Calculated properties

Task: estimate the PBE result for BaNi5Sb3 [Cmcm].
Answer: cell volume per atom 19 Å^3/atom

Q: What does LAK give for RuTiO3 [R3c]?
A: The hole effective mass (harmonic mean over directions) is 1.065 mₑ.